Simulation summary

compound  space group  system  functional  formation energy [eV]
ordered Zr₀.₇₅Ti₁.₂₅N  Amm2, #38  neutral Ti-on-Zr antisite (site 2 of 3), 24-atom supercell, referenced to the pure elements  DFT (PBEsol)  -0.1